GaN, (110)-oriented film, ca. 10 Å thick, outermost gallium exchanged for scandium
functional: DFT (PBE)
ionization potential: 2.74 eV

Ga7As2P2Sb3 in P1
functional: HSEsol
computed band gap: 0.96 eV

epsilon-Ag3Sn (100) surface, film 9.6 angstroms in thickness
functional: WC
remark: doubtful: it includes the strain energy of another functional's geometry
surface energy: 0.73 J/m²

ordered Zr0.25Ti0.75O2 in C222, neutral vacant oxygen site (site 1 of 3), 36-atom supercell
functional: DFT (LDA)
remark: doubtful
net spin moment of the cell: 0.279 μB
largest spin moment on one atom: 0.109 μB